Computed values

(001)-oriented Sr₂PdIn₂ surface in C2/m, #12, 11.0 Å thick film
functional: PET-MAD-S 1.6 (machine-learned potential)
surface energy: 0.7 J/m²

(112̄0)-oriented LaCrAs₂ surface in R3̄m, #166, 4.0 Å thick film
functional: MACE-MPA-0 (machine-learned potential)
surface energy: 0.8 J/m²

(010)-oriented HgGeSe surface in P2₁/m, #11, 4.0 Å thick film
functional: r²SCAN
surface energy: 0.2 J/m²

Nb2Te3 in C2/m, (100) surface, 6.2 Å film
functional: HSE12
remark: doubtful: it includes the strain energy of another functional's geometry
surface energy: 0.0 J/m²

(110)-oriented BaCa surface in P4/nmm, #129, 9.9 Å thick film
functional: HISS
remark: doubtful: it includes the strain energy of another functional's geometry
surface energy: 0.4 J/m²

(110)-oriented Mg₃RhCu₂ surface in P4/mmm, #123, 4.4 Å thick film
functional: GGA-PBEsol
surface energy: 1.2 J/m²

In2Te in Cmcm, (100) surface, 8.7 Å film
functional: SCAN+rVV10
remark: doubtful: it includes the strain energy of another functional's geometry
surface energy: 0.4 J/m²

(112̄0)-oriented Nb₂V₂CN₃ surface in P3m1, #156, 7.2 Å thick film
functional: r²SCAN
remark: doubtful
surface energy: 2.7 J/m²

(110)-oriented IrRh₃ surface in Pmmm, #47, 6.6 Å thick film
functional: GGA-PBEsol
surface energy: 2.5 J/m²

(112̄0)-oriented BaCa₆ surface in R3̄, #148, 8.2 Å thick film
functional: MACE-MPA-0 (machine-learned potential)
surface energy: 0.4 J/m²

(001)-oriented Sr₂SnS₃ surface in C2/c, #15, 15.9 Å thick film
functional: HSEsol
remark: doubtful: it includes the strain energy of another functional's geometry
surface energy: 0.4 J/m²

(010)-oriented Sc₆PAs₅ surface in C2/m, #12, 11.4 Å thick film
functional: HISS
remark: doubtful: it includes the strain energy of another functional's geometry
surface energy: 1.5 J/m²

(101)-oriented MnAl surface in P4/mmm, #123, 6.4 Å thick film
functional: HSE
remark: doubtful: it includes the strain energy of another functional's geometry
surface energy: 1.2 J/m²

(100)-oriented SrRuGe₃ surface in I4mm, #107, 13.3 Å thick film
functional: r²SCAN
surface energy: 0.9 J/m²

In2S3 in R-3c, (10-10) surface, 3.8 Å film
functional: sX-LDA
remark: doubtful: it includes the strain energy of another functional's geometry
surface energy: 0.3 J/m²

(100)-oriented Sn₅Se₅S surface in C2/m, #12, 18.3 Å thick film
functional: PET-MAD-S 1.6 (machine-learned potential)
surface energy: 0.4 J/m²

(100)-oriented CaNi₂O₅ surface in Pmmn, #59, 7.2 Å thick film
functional: PET-OMat-S (machine-learned potential)
surface energy: 0.7 J/m²

(100)-oriented Y₂ScAu surface in Imm2, #44, 3.6 Å thick film
functional: r²SCAN
surface energy: 1.3 J/m²

(010)-oriented HfCoSi surface in Pnma, #62, 9.5 Å thick film
functional: LDA
remark: doubtful: it includes the strain energy of another functional's geometry
surface energy: 2.9 J/m²

Fe7Co2 in P-3m1, (10-10) surface, 3.4 Å film
functional: r²SCAN
surface energy: 2.7 J/m²

(010)-oriented NaHgSe surface in C2/m, #12, 10.7 Å thick film
functional: r2SCAN+SOC
remark: doubtful: it includes the strain energy of another functional's geometry
surface energy: 0.2 J/m²

(001)-oriented TaNb₂Mo₃ surface in Pmma, #51, 9.6 Å thick film
functional: HSE
remark: doubtful: it includes the strain energy of another functional's geometry
surface energy: 3.6 J/m²

(112̄0)-oriented BaPdAs surface in P6̄m2, #187, 10.8 Å thick film
functional: r²SCAN
surface energy: 0.9 J/m²

(110)-oriented Hf₄CN₃ surface in P4/mmm, #123, 9.1 Å thick film
functional: SevenNet-0 (machine-learned potential)
surface energy: 1.2 J/m²

(001)-oriented LiRuO₃ surface in Pnma, #62, 10.0 Å thick film
functional: MACE-MPA-0 (machine-learned potential)
surface energy: 0.9 J/m²

(101)-oriented CuAl₂Se₄ surface in I4̄2m, #121, 19.1 Å thick film
functional: GGA-PBEsol
surface energy: 0.6 J/m²

(110)-oriented SrCuGe surface in I4₁md, #109, 4.6 Å thick film
functional: HSEsol
remark: doubtful: it includes the strain energy of another functional's geometry
surface energy: 0.8 J/m²

(110)-oriented Pt₄Ag surface in I4/m, #87, 13.3 Å thick film
functional: HISS+SOC
remark: doubtful: it includes the strain energy of another functional's geometry
surface energy: 2.4 J/m²

(110)-oriented InSn surface in I4₁/amd, #141, 3.4 Å thick film
functional: PET-OMat-S (machine-learned potential)
surface energy: 0.5 J/m²

(101̄0)-oriented Y₃Cu₂In₃ surface in P6̄2m, #189, 12.9 Å thick film
functional: r²SCAN
surface energy: 1.4 J/m²

V2Mo2Al3 in R-3m, (0001) surface, 6.1 Å film
functional: AM05
remark: doubtful: it includes the strain energy of another functional's geometry
surface energy: 2.4 J/m²

(101̄0)-oriented BaPdGe₂ surface in R3̄m, #166, 12.4 Å thick film
functional: r²SCAN
surface energy: 0.8 J/m²